First-principles data

| Crystal | System | Theory | Remark | Result |
|---|---|---|---|---|
| bare Co(0001) | C atom (bonded to H, 2 C and Ru; C-C 1.50 to 1.54 Å, C-Ru 2.15 Å; one of 2 alike) of intact adsorbed (benzene)(1,3-cyclohexadiene)ruthenium, coverage 1.19 per nm² | r²SCAN ΔSCF on r²SCAN+rVV10 geometries | its lab check passed, but had no case like this; partly dissociated, with a bond stretched by over 18% | BE(C 1s) relative to the Fermi edge with single-line experimental calibration 283.74 eV |
| clean monoclinic ZrO2(-111) slab | C atom (bonded to 2 C and F, and to Zr of the surface) of intact adsorbed hexafluorobutadiene, θ = 0.75 nm⁻² | PBEsol ΔSCF on r²SCAN+rVV10 geometries | its lab check passed, but had no case like this; at best metastable, as a reacted form is lower | E_B(C 1s) (adsorbate-free surface E_vac = 0, calibrated to one experimental line) 291.09 eV |
| (0001) face of beta-Si3N4 bearing 6.0 NH2 and 6.0 NH species per square nanometre | C atom (in a molecule with no bond to the surface; bonded to O and 2 C; one of 2 alike) of intact adsorbed 2,2,6,6-tetramethyl-3,5-heptanedione (enol), θ = 0.67 nm⁻² | r²SCAN ΔSCF on r²SCAN+rVV10 geometries | its lab check passed, but had no case like this; less sure, as electrons probably drifted into a level that the hole pulls down | E_B(C 1s) (adsorbate-free surface E_vac = 0, calibrated to one experimental line) 291.61 eV |
| bare (111)-oriented copper surface | C atom (in C6H18N3Sn; bonded to 3 H and N; one of 6 alike) of reacted Sn(NMe2)4 (split into C6H18N3Sn (on Cu) and C2H6N (on Cu)), θ = 0.67 nm⁻² | r²SCAN ΔSCF on r²SCAN+rVV10 geometries | its lab check passed, but had no case like this; other products may be lower | BE(C 1s) relative to the Fermi edge with single-line experimental calibration 284.95 eV |
| hydroxylated (-111) surface of monoclinic HfO2 with 2.3 terminal and 2.3 bridging OH groups per nm² | C atom (in C6H18N3Sn; bonded to 3 H and N; one of 6 alike) of the adsorbed product of the step O-H* + Sn(NMe2)4 → O-Sn(NMe2)3* + HNMe2, θ = 0.76 nm⁻² | PBEsol ΔSCF on r²SCAN+rVV10 geometries | its lab check passed, but had no case like this; the product may have lower forms | E_B(C 1s) (adsorbate-free surface E_vac = 0, calibrated to one experimental line) 290.32 eV |
| OH/H-terminated Si(100)-(2×1) (one of each per dimer, all OH on the same side of the dimer row) | C atom (in a molecule with no bond to the surface; bonded to H and 2 N; C-N 1.32 to 1.34 Å) of intact adsorbed 1,2,4-triazole, θ = 0.85 nm⁻² | r²SCAN ΔSCF on r²SCAN+rVV10 geometries | the surface is metastable, as it has a lower form | E_B(C 1s) (adsorbate-free surface E_vac = 0, calibrated to one experimental line) 291.44 eV |
| Mo(110), with half a layer of O in threefold hollows (2×1) | C atom (in C12H10Co2O6; bonded to O and Co; one of 5 alike) of reacted dicobalt hexacarbonyl tert-butylacetylene (rearranged), coverage 0.55 per nm² | r²SCAN ΔSCF on r²SCAN+rVV10 geometries | its lab check passed, but had no case like this; other products may be lower | BE(C 1s) relative to the Fermi edge with single-line experimental calibration 286.71 eV |
| amorphous SiO2 with 4.1 F per nm² | C atom (bonded to 2 H, O and C; one of 3 alike) of intact adsorbed (3-aminopropyl)triethoxysilane, coverage 0.69 per nm² | r²SCAN ΔSCF on r²SCAN+rVV10 geometries | its lab check passed, but had no case like this; one small patch, and a learned potential made the glass; the surface is metastable, as it has a lower form | E_B(C 1s) (adsorbate-free surface E_vac = 0, calibrated to one experimental line) 292.49 eV |
| OH-terminated amorphous InGaZnO4 (6.9 OH nm⁻²) | C atom (in C5H14NOSn; bonded to H, 2 C and Sn) of the adsorbed product of the step O-Sn(iPr)(NMe2)2* + H2O → O-Sn(iPr)(NMe2)(OH)* + HNMe2 (earlier: Sn(iPr)(NMe2)3 binds at O-H and loses NMe2 as HNMe2), θ = 0.86 nm⁻² | HSE06 ΔSCF on r²SCAN+rVV10 geometries | its lab check passed, but had no case like this; one small patch, and a learned potential made the glass; the surface is metastable, as it has a lower form; the product may have lower forms | E_B(C 1s) (adsorbate-free surface E_vac = 0, calibrated to one experimental line) 289.65 eV |
| H_fcc/Ru(0001) at θ_H = 1 | C atom (in C12H33HfN4, which has no bond to the surface; bonded to 3 H and C; one of 4 alike) of reacted Hf(NEtMe)4 (turned into C12H33HfN4 (with H from the slab, with no bond to the surface)), θ = 0.63 nm⁻² | r²SCAN ΔSCF on r²SCAN+rVV10 geometries | its lab check passed, but had no case like this; other products may be lower; the hole is probably overscreened in this small cell | BE(C 1s) relative to the Fermi edge with single-line experimental calibration 285.46 eV |
| bare TiN(100) | C atom (in C2H6N; bonded to 3 H and N; C-N 1.46 Å; one of 3 alike) of the adsorbed product of the step Hf(NMe2)3* → Hf(NMe2)2* + NMe2* (earlier: Hf(NMe2)4 dissociates at its bond to NMe2), coverage 0.86 per nm² | RPBE ΔSCF on r²SCAN+rVV10 geometries | its lab check passed, but had no case like this; the program warned about the relaxation's electronic state; the product may have lower forms | BE(C 1s) relative to the Fermi edge with single-line experimental calibration 285.75 eV |
| hydroxylated hexagonal La2O3(0001) with a surface OH concentration of 10.0 × 10¹⁴ cm⁻² | C atom (in C4H13N2OZr; bonded to 3 H and N; one of 4 alike) of the adsorbed product of the step O-Zr(NMe2)3* + H2O → O-Zr(NMe2)2(OH)* + HNMe2 (earlier: Zr(NMe2)4 binds at O-H and loses NMe2 as HNMe2), θ = 0.83 nm⁻² | PBEsol ΔSCF on r²SCAN+rVV10 geometries | its lab check passed, but had no case like this; one of several forms of this termination; the surface is metastable, as it has a lower form; the product may have lower forms; a little less sure, as it converged slowly | E_B(C 1s) (adsorbate-free surface E_vac = 0, calibrated to one experimental line) 289.13 eV |